Li3Tl2Br5 (space group C2/m), -0.5% biaxial strain in the (001) plane by PBEsol => static dielectric constant ε0 14.1
LaYGeMoO8 (space group I-4) by PBEsol => direction-averaged hole mass mh (harmonic mean) 2.804 m_e, max. Γ phonon freq. (computed cell) 865.2 cm^-1
TaRuAgNi (space group Pmmm) by MACE-MPA-0 (machine-learned potential) => softest optical mode frequency at q = 0 (negative if unstable) 78.99 cm^-1
B2PAs (space group P-4m2), +1.5% biaxial strain in the (100) plane by r2SCAN => mean atomic volume 13.0 Å3/atom